Computed values

formula & case & functional & remark & result \\
\hline
4H-SiC & Nb_Si center, lowest formation energy configuration for each q & r²SCAN & not checked against measurements & lowest principal value of the elastic dipole (positive if it expands the crystal) (charge +1, Fermi level at the valence band top) 3.8 eV; middle principal value of the elastic dipole (positive if it expands the crystal) (charge +1, Fermi level at the valence band top) 13.6 eV; highest principal value of the elastic dipole (positive if it expands the crystal) (charge +1, Fermi level at the valence band top) 13.6 eV \\
interstitial hydrogen near the interface between HfO2 and Ge(001) & 5.3 Å deep on the Ge side of interface 2, lower Ge(001)/HfO2, 2 Ge bonds at q = +1, 1 Ge bonds at q = -1 & TASK & one site in one model; shallow levels aren't counted; its depth differs with its charge & stable charge with the Fermi level at the VBM of Ge 1 e; stable charge with the Fermi level at the CBM of Ge -1 e \\